First-principles data

formula; case; functional; remark; result
the aqueous cleavage of the B-N bond of B(NH2)(OH)-NHB(NH2)2 (a cluster model of boron nitride) by HF; 3 further explicit waters, etchant at 1 mol/L, associative path; ωB97M-V/C-PCM//B3LYP-D4; this method missed its lab check; "ΔG_RC relative to isolated reactants (T = 25 °C) 18.8 kJ mol⁻¹; Gibbs free energy of the first transition state (B-F bond formation) relative to the separated reactants at 25 °C 47.9 kJ mol⁻¹; Gibbs energy change from the separated reactants to the first intermediate (adduct) at 25 °C -11.2 kJ mol⁻¹; free energy of intermediate 2 (an adduct) with respect to the isolated reactants at 25 °C 20.2 kJ mol⁻¹; G(INT3, adduct) − G(separated reactants) at 25 °C 6.2 kJ mol⁻¹; free energy of the B–N bond-breaking transition state TS4 relative to the isolated reactants at 25 °C 29.9 kJ mol⁻¹"
breaking of the Si-O bond in a cluster model of SiO2, Si(OH)3-OSiH3, on reaction with H3PO4 in the aqueous phase; 4 further explicit waters, etchant at 1 mol/L, associative path; LC-ωPBE-D3(BJ)/SMD//B3LYP-D4; this method missed its lab check; "ΔG_RC relative to isolated reactants (T = 25 °C) 22.6 kJ mol⁻¹; ΔG(separated reactants → intermediate adduct) at 25 °C 49.9 kJ mol⁻¹; ΔG(TS2, Si–O cleavage + H transfer) vs. separated reactants at 25 °C 64.7 kJ mol⁻¹; ΔG(separated reactants → product complex) at 25 °C 25.4 kJ mol⁻¹"
aqueous cleavage of the Si-C bond of Si(OH)2F-CH2SiH3 (a cluster model of SiC or SiCO) by HF with H3O⁺; 3 further explicit waters, etchant at 1 mol/L, its parts already together, associative path; r²SCAN-D4/SMD//B3LYP-D4; this method missed its lab check; "ΔG_RC relative to isolated reactants (T = 25 °C) 24.7 kJ mol⁻¹; ΔG‡(TS1) vs. separated reactants (Si–F formation + H transfer, 25 °C) 51.5 kJ mol⁻¹; ΔG(separated reactants → intermediate adduct) at 25 °C 34.8 kJ mol⁻¹; Gibbs free energy change ΔG on going from the separated reactants to the second TS (Si–C scission and hydrogen transfer) at 25 °C 138.0 kJ mol⁻¹; ΔG(separated reactants → product complex) at 25 °C -70.9 kJ mol⁻¹"
the aqueous cleavage of the Si-N bond of Si(NH2)3-NH2 (a cluster model of silicon nitride) by water; 2 further explicit waters, in pure water, associative path; ωB97M-V/SMD//B3LYP-D4; this method missed its lab check; "ΔG_RC relative to isolated reactants (T = 25 °C) 16.4 kJ mol⁻¹; Gibbs free energy of the first transition state (Si-O bond formation) relative to the separated reactants at 25 °C 79.9 kJ mol⁻¹; ΔG(separated reactants → intermediate adduct) at 25 °C -3.0 kJ mol⁻¹; free energy of the second transition state (Si–N bond breaking) relative to the isolated reactants at 25 °C -1.0 kJ mol⁻¹; ΔG(separated reactants → product complex) at 25 °C -45.3 kJ mol⁻¹"
HCl-assisted H2O2 oxidation of the Si-Si bond of the Si model cluster Si(SiH3)2F-SiH3 in aqueous solution; 3 further explicit waters, etchant at 1 mol/L, its parts already together, one-step oxidation; r²SCAN-D4/SMD//B3LYP-D4; this method missed its lab check; "ΔG_RC relative to isolated reactants (T = 25 °C) 21.4 kJ mol⁻¹; transition-state Gibbs free energy relative to separated reactants, formation of 2 Si-O bonds with Si-Si and O-O cleavage and 2 H transfers at 25 °C 70.0 kJ mol⁻¹; ΔG(separated reactants → product complex) at 25 °C -490.1 kJ mol⁻¹"
SiH(GeH3)(OH)-H + H2O2 reaction (aqueous Si-H oxidation, cluster model of SiGe); 3 further explicit waters, etchant at 1 mol/L, multistep oxidation; ωB97M-V/C-PCM//B3LYP-D4; this method missed its lab check; "ΔG_RC relative to isolated reactants (T = 25 °C) 27.5 kJ mol⁻¹; ΔG(separated reactants → intermediate adduct) at 25 °C 90.0 kJ mol⁻¹; ΔG‡ of TS2 for H transfer with O–H formation, Si–H cleavage and O–O cleavage at 25 °C, measured from the separated reactants 133.7 kJ mol⁻¹; ΔG(separated reactants → product complex) at 25 °C -426.3 kJ mol⁻¹"
aqueous cleavage of the Si-N bond of Si(SiH3)3-NHSiH3 (a cluster model of silicon-rich nitride) by F⁻; 3 further explicit waters, etchant at 1 mol/L, associative path; ωB97M-V/SMD//B3LYP-D4; this method missed its lab check; "ΔG_RC relative to isolated reactants (T = 25 °C) 34.4 kJ mol⁻¹; Gibbs free energy of the first transition state (Si-F bond formation) relative to the separated reactants at 25 °C 54.4 kJ mol⁻¹; Gibbs energy change from the separated reactants to the first intermediate (adduct) at 25 °C 38.7 kJ mol⁻¹; ΔG of TS2 vs. separated reactants (H transfer, 25 °C) 72.7 kJ mol⁻¹; free energy of intermediate 2 (an adduct) with respect to the isolated reactants at 25 °C 69.6 kJ mol⁻¹"
Si–Si bond scission by HF2⁻ in water for the silicon model cluster Si(SiH3)F2–SiH3; 2 further explicit waters, etchant at 1 mol/L, associative path; ωB97M-V/SMD//B3LYP-D4; this method missed its lab check; "ΔG_RC relative to isolated reactants (T = 25 °C) 16.1 kJ mol⁻¹; Gibbs energy change from the separated reactants to the first intermediate (adduct) at 25 °C -4.5 kJ mol⁻¹; Gibbs free energy ΔG at 25 °C of the second transition state, in which the Si–Si bond breaks, referenced to infinitely separated reactants 54.2 kJ mol⁻¹; Gibbs free energy of the second intermediate (bond cleaved, new group on the central atom) relative to the separated reactants at 25 °C 47.3 kJ mol⁻¹; ΔG(separated reactants → product complex) at 25 °C -145.4 kJ mol⁻¹"
aqueous cleavage of the Si-Ge bond of SiH-Ge at a corner of a ten-atom cage cut from silicon and capped with H, as on a (111) face, with Si elsewhere (a cluster model of SiGe) by HF; 3 further explicit waters, etchant at 1 mol/L, associative path; ωB97M-V/C-PCM//B3LYP-D4; this method missed its lab check; "ΔG_RC relative to isolated reactants (T = 25 °C) 39.2 kJ mol⁻¹; ΔG‡(TS1) vs. separated reactants (Si–F formation + H transfer, 25 °C) 99.9 kJ mol⁻¹; Gibbs energy change from the separated reactants to the first intermediate (adduct) at 25 °C 96.6 kJ mol⁻¹; Gibbs free energy of the second intermediate (bond cleaved, new group on the central atom) relative to the separated reactants at 25 °C 99.8 kJ mol⁻¹; ΔG(TS3, H transfer) vs. separated reactants at 25 °C 99.0 kJ mol⁻¹; ΔG(separated reactants → product complex) at 25 °C 7.1 kJ mol⁻¹"
Si–Si bond cleavage in the silicon cluster model SiH3-SiH3 by HF2⁻ in aqueous solution; 4 further explicit waters, etchant at 1 mol/L, associative path; r²SCAN-D4/SMD//B3LYP-D4; this method missed its lab check; "ΔG_RC relative to isolated reactants (T = 25 °C) 27.3 kJ mol⁻¹; Gibbs free energy of the first transition state (Si-F bond formation) relative to the separated reactants at 25 °C 68.8 kJ mol⁻¹; Gibbs energy change from the separated reactants to the first intermediate (adduct) at 25 °C 57.8 kJ mol⁻¹; Gibbs free energy of the second intermediate (bond cleaved, new group on the central atom) relative to the separated reactants at 25 °C 90.4 kJ mol⁻¹; Gibbs free energy of TS3 (2 H transfers) relative to the separated reactants at 25 °C 93.4 kJ mol⁻¹; ΔG(separated reactants → product complex) at 25 °C -61.2 kJ mol⁻¹"
Si–N bond rupture upon H3PO4 attack on the silicon nitride model compound SiF3-N(SiH3)2 in aqueous media; no further explicit waters, etchant at 1 mol/L, associative path; ωB97M-V/C-PCM//B3LYP-D4; this method missed its lab check; "ΔG_RC relative to isolated reactants (T = 25 °C) 35.8 kJ mol⁻¹; Gibbs free energy of the first transition state (Si-O bond formation) relative to the separated reactants at 25 °C 33.5 kJ mol⁻¹; Gibbs energy change from the separated reactants to the first intermediate (adduct) at 25 °C 25.5 kJ mol⁻¹; ΔG of TS2 vs. separated reactants (H transfer, 25 °C) 44.0 kJ mol⁻¹; free energy of intermediate 2 (an adduct) with respect to the isolated reactants at 25 °C 17.2 kJ mol⁻¹; Gibbs free energy of TS3 (Si-N bond cleavage) relative to the separated reactants at 25 °C 29.9 kJ mol⁻¹"
Ge-H bond oxidation by H2O2 with F⁻ ions in aqueous solution, GeH2(SiH3)-H cluster model of SiGe; 3 further explicit waters, etchant at 1 mol/L, its parts already together, one-step oxidation; ωB97M-V/C-PCM//B3LYP-D4; this method missed its lab check; "ΔG_RC relative to isolated reactants (T = 25 °C) 36.7 kJ mol⁻¹; ΔG(separated reactants → product complex) at 25 °C -329.7 kJ mol⁻¹"
Zr-O bond-breaking step in the wet etch of Zr(OSiH3)2(OH)-OSiH3 (cluster model of Zr silicate) by aqueous H2O2 (O-O bond retained); 3 further explicit waters, etchant at 1 mol/L, a path on which the metal first binds the new group; r²SCAN-D4/SMD//B3LYP-D4; "this method missed its lab check; includes the metal's uptake of water; the metal may hold too few waters; forms with a further bridge, which can be much lower, were left out"; "ΔG_RC relative to isolated reactants (T = 25 °C) -29.3 kJ mol⁻¹; Gibbs free energy of the first transition state (Zr-O bond formation) relative to the separated reactants at 25 °C -1.5 kJ mol⁻¹; G(first intermediate) − G(separated reactants) at 25 °C (intermediate with the bond intact and a new non-water group on the metal) -23.3 kJ mol⁻¹; Gibbs energy ΔG at 25 °C of transition state 2 (2 hydrogen transfers) referenced to infinitely separated reactants -10.8 kJ mol⁻¹; Gibbs energy of the 2nd intermediate with respect to the infinitely separated reactants at 25 °C (bond retained, new group other than water coordinated to the metal) -25.0 kJ mol⁻¹; Gibbs free energy of TS3 (2 H transfers) relative to the separated reactants at 25 °C -28.6 kJ mol⁻¹"
breaking of the Ga-As bond in a cluster model of GaAs, Ga(OH)2(H2O)-AsH2, on reaction with H3PO4 in the aqueous phase; 6 further explicit waters, etchant at 1 mol/L, a path on which the metal first binds the new group; ωB97M-V/C-PCM//B3LYP-D4; "this method missed its lab check; includes the metal's uptake of water; the metal may hold too few waters"; "ΔG_RC relative to isolated reactants (T = 25 °C) -14.9 kJ mol⁻¹; Gibbs free energy of the first transition state (Ga-O bond formation) relative to the separated reactants at 25 °C 8.9 kJ mol⁻¹; G(first intermediate) − G(separated reactants) at 25 °C (intermediate with the bond intact and a new non-water group on the metal) -37.4 kJ mol⁻¹; ΔG of TS2 vs. separated reactants (H transfer, 25 °C) 56.9 kJ mol⁻¹; Gibbs energy of the 2nd intermediate with respect to the infinitely separated reactants at 25 °C (bond retained, new group other than water coordinated to the metal) 3.7 kJ mol⁻¹; ΔG(separated reactants → product complex) at 25 °C -19.5 kJ mol⁻¹"
HF2⁻/NH4⁺ etching of the Si-H bond of the SiH(GeH3)2-H cluster (model for SiGe) in water; 3 further explicit waters, etchant at 1 mol/L, its parts already together, associative path; PBE0-D3(BJ)/SMD//B3LYP-D4; this method missed its lab check; "ΔG_RC relative to isolated reactants (T = 25 °C) 24.6 kJ mol⁻¹; ΔG_TS1 vs. isolated reactants (Si–F bond making plus 2 H transfers, T = 25 °C) 73.7 kJ mol⁻¹; ΔG(separated reactants → intermediate adduct) at 25 °C 61.7 kJ mol⁻¹; free energy of the second transition state (Si–H bond breaking and hydrogen transfer) with respect to the isolated reactants at 25 °C 81.0 kJ mol⁻¹; ΔG(separated reactants → product complex) at 25 °C -23.9 kJ mol⁻¹"
H2PO4⁻-induced Si–O scission of Si(NH2)2(OH)-OSiH3 (SiON cluster model) in water; 3 further explicit waters, etchant at 1 mol/L, associative path; LC-ωPBE-D3(BJ)/SMD//B3LYP-D4; this method missed its lab check; "ΔG_RC relative to isolated reactants (T = 25 °C) 7.2 kJ mol⁻¹; ΔG‡(TS1) vs. separated reactants (Si–O formation + H transfer, 25 °C) 31.6 kJ mol⁻¹; ΔG(separated reactants → intermediate adduct) at 25 °C -30.3 kJ mol⁻¹; ΔG(TS2, Si–O cleavage + H transfer) vs. separated reactants at 25 °C 29.9 kJ mol⁻¹; ΔG(separated reactants → product complex) at 25 °C 10.1 kJ mol⁻¹"